Computed values

When the second TS in the Si-Sn bond-breaking reaction of the SiGeSn model cluster SiF3-SnH3 with OH⁻(aq) (3 further explicit waters, etchant at 1 mol/L, associative path; at this point: Si-Sn breaks) is calculated with ωB97M-V/SMD//B3LYP-D4, the bond order (Wiberg) of the Si–Sn linkage to the departing fragment is 0.33, the IAO net charge q(Si) of the central atom is 1.98 e and the IAO charge q(Sn) of the leaving atom is -0.09 e. We ran ωB97M-V/SMD//B3LYP-D4 on the first transition state in the aqueous oxidation of the Si-Sn bond of Si(OH)3-SnH3 (a cluster model of SiGeSn) by H2O2 (3 further explicit waters, etchant at 1 mol/L, multistep oxidation; at this point: Si-O forms) (remark: the vibrations don't confirm a saddle) and found that its bond order (Wiberg) of the Si–Sn linkage to the departing fragment is 0.88, its IAO net charge q(Si) of the central atom is 1.47 e, its IAO charge q(Sn) of the leaving atom is 0.42 e and its WBI(Si–O, forming) is 0.27. We ran ωB97M-V/SMD//B3LYP-D4 on the first transition state in the aqueous cleavage of the Si-Sn bond of SiH2(OH)-SnH3 (a cluster model of SiGeSn) by OH⁻ (3 further explicit waters, etchant at 1 mol/L, associative path; at this point: Si-O forms and H transfer) and found that its bond order (Wiberg) of the Si–Sn linkage to the departing fragment is 0.94, its IAO net charge q(Si) of the central atom is 0.82 e, its IAO charge q(Sn) of the leaving atom is 0.46 e and its WBI(Si–O, forming) is 0.16. We ran ωB97M-V/SMD//B3LYP-D4 on the second intermediate in the aqueous cleavage of the Si-Sn bond of SiF3-SnH3 (a cluster model of SiGeSn) by water (3 further explicit waters, in pure water, associative path; at this point: adduct) and found that its bond order (Wiberg) of the Si–Sn linkage to the departing fragment is 0.86, its IAO net charge q(Si) of the central atom is 1.62 e, its IAO charge q(Sn) of the leaving atom is 0.39 e and its Wiberg bond order (WBO) of the new silicon–oxygen bond is 0.66.